Simulation summary

Crystal & System & Method & Remark & Median log10 gas permeability over 5 cells (mol·m⁻¹·s⁻¹·Pa⁻¹, dilute limit, 200 °C) & Median log10 gas permeability over 5 cells (mol·m⁻¹·s⁻¹·Pa⁻¹, dilute limit, 400 °C) & Median log10 gas permeability over 5 cells (mol·m⁻¹·s⁻¹·Pa⁻¹, dilute limit, 900 °C) \\
\hline
SiO2 in non-crystalline form & one Cl2 molecule & transition-state theory on r2SCAN+rVV10 & not checked against measurements; a learned potential made the glass; uncertain by an order of magnitude or more; a real film may be far more permeable & -29.7 & -25.7 & -21.5 \\